Simulation summary

| Compound | Space group | Method | Reflectance trough wavelength [nm] | dip reflectivity R_dip [%] |
|---|---|---|---|---|
| La2PdPt3Al2 | P3m1 | r2SCAN meta-GGA | 520 | 37 |
| Ca2CuSi | #160 | r²SCAN+rVV10 | 480 | 38 |
| CaCu | #166 | r²SCAN+rVV10 | 410 | 37 |
| Ca2MgCu3As4 | #115 | r2SCAN meta-GGA | 720 | 29 |
| ScIrAl | #189 | r2SCAN meta-GGA | 510 | 49 |
| Heusler Pd2HfIn | - | r2SCAN meta-GGA | 530 | 30 |
| Nb6PtCu | #200 | r2SCAN meta-GGA | 550 | 63 |
| LaZrIr2Zn | I-4m2 | r2SCAN meta-GGA | 720 | 49 |
| BaZn2 | C2/m | r2SCAN meta-GGA | 500 | 46 |
| SrCu2Si | #166 | r2SCAN meta-GGA | 460 | 29 |
| Ba2Au4Zn3Ge | P-4m2 | r2SCAN meta-GGA | 540 | 65 |
| FrPdTe | #12 | r²SCAN+rVV10 | 540 | 15 |
| Ti3Co2 | P4/mmm | r2SCAN meta-GGA | 670 | 48 |
| Mo2Fe | #140 | r2SCAN meta-GGA | 480 | 58 |
| Sr2P3 | Pnna | r2SCAN meta-GGA | 480 | 26 |
| LaMgSi2 | I41/amd | r2SCAN meta-GGA | 460 | 50 |
| BaIrIn3 | I4mm | r2SCAN meta-GGA | 480 | 40 |
| TaV5Mo6 | Immm | r2SCAN meta-GGA | 430 | 55 |
| LaBiSe | I4/mmm | r²SCAN+rVV10 | 500 | 29 |
| La2Pd4Ge3Sb | #115 | r2SCAN meta-GGA | 420 | 34 |
| Hf6InSb2 | #189 | r2SCAN meta-GGA | 430 | 39 |
| LaNiRu | #74 | r2SCAN meta-GGA | 480 | 53 |
| AuZn | #10 | r2SCAN meta-GGA | 510 | 65 |
| SnIrSe3 | #11 | r²SCAN+rVV10 | 540 | 39 |
| Ti4Rh15Sn | #123 | r2SCAN meta-GGA | 530 | 64 |
| HfPt4Al3 | R-3m | r2SCAN meta-GGA | 400 | 37 |
| YGaGe | #109 | r2SCAN meta-GGA | 410 | 42 |
| ScCoIn | #63 | r2SCAN meta-GGA | 630 | 44 |
| BaAgGe | #51 | r2SCAN meta-GGA | 690 | 34 |
| SrCu4Ga2 | #140 | r2SCAN meta-GGA | 560 | 44 |
| SrIrBN | #129 | r2SCAN meta-GGA | 660 | 50 |
| CrMnRuSi | #216 | r2SCAN meta-GGA | 480 | 45 |